compound; case; functional; remark; result
C3≡Si• dangling bond near the SiO₂/4H-SiC(1-100) interface; 0.2 Å into the 4H-SiC from interface 1, total charge 0, reaction: Si• + HF → Si-F + H; HSE06 + transition-state theory with a kT/h prefactor; "one path at one site in one model; the released atom ends up bonded, not free; a higher saddle may be missing; not checked against measurements"; "order of magnitude, log10(k/s⁻¹), of the forward rate with zero-point vibrational energy correction at 125 °C 2.0; order of magnitude, log10(k/s⁻¹), of the forward rate with zero-point vibrational energy correction at 400 °C 6.7"
dangling bond of O3≡Si• type near the SiO₂/Si₀.₇₅Ge₀.₂₅(110) interface (Si₀.₇₅Ge₀.₂₅ strained to Si); 4.3 Å into the amorphous SiO2 from interface 2, total charge 0, reaction: Si-H + H2O → Si-OH + H2; HSE06 + transition-state theory with a kT/h prefactor; "one path at one site in one model; may include a change elsewhere in the stack; not checked against measurements"; "order of magnitude, log10(k/s⁻¹), of the forward rate with zero-point vibrational energy correction at 125 °C 3.8; order of magnitude, log10(k/s⁻¹), of the forward rate with zero-point vibrational energy correction at 400 °C 7.8; log10 kr (s⁻¹, ZPE-corrected, T = 125 °C) -14.0; log10 kr (s⁻¹, ZPE-corrected, T = 400 °C) -2.8"